Calculated properties

RuRh₅Al₆ (space group #71)
functional: r2SCAN+D3(BJ)-ATM
DOS within ~0.4 eV of EF: 0.167 states/eV per atom

MgSc₄Al₅(110) (space group #123), 8.9 Å thin film
functional: r2SCAN
specific surface energy: 1.2 J/m2

Ni₃O₄ (space group #65)
functional: PBEsol
remark: not the ground state; doubtful
DOS within ~0.4 eV of EF: 0.789 states/eV per atom

Ca₂La₃Sn₃ (space group #193), neutral v_Ca, supercell size: 32 atoms, reference: pure elements
functional: r2SCAN+rVV10
formation enthalpy: 1.7 eV